DFT results

With DFT (r2SCAN), we obtain for TiNi2Cu (space group Pmmn) a resistivity at 300 K of a square wire 8 nm wide in r2SCAN, with any correction for spin-orbit coupling of 22.1 μΩ cm, a Drude lifetime of the electrons at 300 K in r2SCAN, with any correction for spin-orbit coupling of 19.4 fs, a phonon-limited resistivity at 77 K by Ziman's formula in r2SCAN, with any correction for spin-orbit coupling of 1.72 μΩ cm, a plasma energy in r2SCAN, with any correction for spin-orbit coupling of 4.23 eV, a rise of the phonon-limited resistivity with temperature at 300 K of 0.378 % per K and a ratio of the highest to the lowest resistivity by direction in r2SCAN, with any correction for spin-orbit coupling of 2.70.